First-principles data

| Formula | Space group | Theory | Heat of formation [eV atom⁻¹] |
|---|---|---|---|
| PtSi2 | Pa-3 | r²SCAN | -0.26 |
| K2Se3 | Cmce | r²SCAN | -0.86 |
| Zr2Ag5B2 | P-3m1 | r²SCAN | -0.31 |
| ordered ScGa0.4Al2.6 | P4/m | r²SCAN | -0.49 |
| Dy2MgTiO6 | P2_1/c | r2SCAN+rVV10 | -3.69 |
| Zn6Mn5Ge3N14 | P1 | r²SCAN | -0.23 |
| Ca2Bi2TiTa2O12 | Pc | r²SCAN | -2.83 |
| LaBiO2Te | Cmcm | r²SCAN | -2.13 |
| CaZn2Ti2Ta2O12 | P-1 | HSE | -2.79 |
| Ti3N7 | I4/mmm | r²SCAN | -1.06 |
| TiIn3 | I4/mmm | r²SCAN | -0.13 |
| NaNbSb2O6 | Pa-3 | r2SCAN+U | -2.11 |
| Ga3SiAsTeSe2 | P3m1 | vdW-DF3-opt2 | -0.34 |
| CaPb3Te4 | Pm-3m | r2SCAN+rVV10 | -0.84 |
| Mg5Al14Si5P24 | P1 | GGA-PBEsol | -0.50 |
| LiTl2MoF6 | Fm-3m | r2SCAN+U | -2.57 |